Simulation summary

Task: estimate the r²SCAN result for Al_In point defect close to the interface of amorphous HfO2 on amorphous In2O3 (3.0 Å into the amorphous In2O3 from interface 1) (remark: one site in one model; a metastable level in HSE06; the glass itself may hold the carrier; the same calculation in HSE06 missed its lab check).
Answer: thermodynamic transition level ε(+1/0) relative to the valence band maximum of amorphous In2O3 0.33 eV